Calculated properties

Within DFT (PBEsol), monoclinic GaNa₄Br₅ (space group C2/m) is found to have a harmonic mean of the directional hole effective masses of 1.432 m_0.

Within AM05, rhombohedral Al₂GaInP₄ (space group R3m) is found to have a harmonic mean of the directional hole effective masses of 0.297 m_0.

monoclinic WCa₃O₆ (space group P2₁/c) (biaxially strained by +1% in the (100) plane) was studied in r2SCAN meta-GGA (remark: doubtful), where its harmonic mean of the directional hole effective masses equals 4.196 m_0.

Within HSE06 hybrid DFT, rhombohedral Mn₂Li₂NiO₆ (space group R3) (remark: doubtful) is found to have a harmonic mean of the directional hole effective masses of 2.683 m_0.

rhombohedral BiCd₂SbO₆ (space group R3̄) was studied in DFT-LDA, where its harmonic mean of the directional hole effective masses equals 1.342 m_0.

rhombohedral ZrPbO₃ (space group R3̄c) (applied [11̄00]–[0001] shear of +1.5%) was studied in r2SCAN meta-GGA, where its harmonic mean of the directional hole effective masses equals 0.766 m_0, its median optical transition energy E_med equals 6.590 eV, its strain energy Es equals -0.121 meV/atom and its τ_shear equals 0.450 GPa.

monoclinic CdSbO₂Cl (space group C2/m) was studied in DFT (PBEsol) (remark: doubtful), where its harmonic mean of the directional hole effective masses equals 1.579 m_0.

Within DFT (PBEsol), Ba2Cu2Cd2O5 (space group C2/m) is found to have a harmonic mean of the directional hole effective masses of 3.069 m_0, a polycrystalline shear modulus in the Voigt-Reuss-Hill approximation of 29.71 GPa, a Hill Young's modulus EH of 80.05 GPa, a Poisson's ratio (Hill) of 0.347 and a longitudinal wave velocity of the polycrystalline aggregate of 4.209 km s⁻¹.

Within mBEEF, monoclinic SiBr₄ (space group C2/c) (remark: doubtful) is found to have a harmonic mean of the directional hole effective masses of 5.280 m_0.

orthorhombic InAlGa₄Y₂N₈ (space group Amm2) was studied in LAK (remark: doubtful), where its harmonic mean of the directional hole effective masses equals 2.341 m_0.

Within DFT (PBEsol), rhombohedral Al₆NAs₅ (space group R3) is found to have a harmonic mean of the directional hole effective masses of 0.393 m_0, a polycrystalline shear modulus in the Voigt-Reuss-Hill approximation of 42.41 GPa, a Hill Young's modulus EH of 108.5 GPa, an elastic tensor component C11 of 145.0 GPa and an elastic tensor component C12 of 58.18 GPa.

La2Zr2O7 (space group Fd-3m) was studied in DFT (PBEsol) (remark: doubtful), where its harmonic mean of the directional hole effective masses equals 0.801 m_0.

Within SOGGA, Al8As7Sb (space group I-42m) is found to have a harmonic mean of the directional hole effective masses of 0.238 m_0.

hexagonal CuLuO₂ (space group P6₃/mmc) was studied in BEEF-vdW (remark: doubtful), where its harmonic mean of the directional hole effective masses equals 6.128 m_0.

C6H2B2Cl2Se4 (space group P-1) (-1% biaxial strain in the (001) plane) was studied in r²SCAN+D3(BJ) (remark: doubtful), where its harmonic mean of the directional hole effective masses equals 2.688 m_0.

rhombohedral GaIn₃Se₃S (space group R3m) (applied [112̄0]–[0001] shear of +3.6%) was studied in r²SCAN+D3(BJ), where its harmonic mean of the directional hole effective masses equals 0.265 m_0, its strain energy Es equals 1.015 meV/atom and its τ_shear equals 0.331 GPa.

Within r²SCAN+D3(BJ)-ATM, monoclinic benzene (C₆H₆) (space group P2₁/c) (biaxially strained by +1.5% in the (001) plane) (remark: doubtful) is found to have a harmonic mean of the directional hole effective masses of 2.602 m_0.

Within r2SCAN meta-GGA, K2ZnCl2Br2 (space group I4/mmm) (remark: doubtful) is found to have a harmonic mean of the directional hole effective masses of 1.775 m_0.

Cu3AgNb4O12 (space group P1) (at 5 GPa) was studied in DFT (PBEsol), where its harmonic mean of the directional hole effective masses equals 2.569 m_0.

Within DFT-LDA, Cd4MgSe5 (space group I-4) is found to have a harmonic mean of the directional hole effective masses of 0.205 m_0.

Within TPSS, Ge4H11NO2Te (space group Pmn21) is found to have a harmonic mean of the directional hole effective masses of 2.596 m_0.

Within AK13, orthorhombic InAl₃As₃Bi (space group Amm2) is found to have a harmonic mean of the directional hole effective masses of 0.232 m_0.

ZnAl2ZrN4 (space group Pm) was studied in r2SCAN meta-GGA (remark: doubtful), where its harmonic mean of the directional hole effective masses equals 4.671 m_0.

rhombohedral Cr₂SrKRbO₈ (space group R3m) (+4.5% equibiaxial strain in (0001), other strain components zero) was studied in HSE06 hybrid DFT (remark: doubtful), where its harmonic mean of the directional hole effective masses equals 3.635 m_0.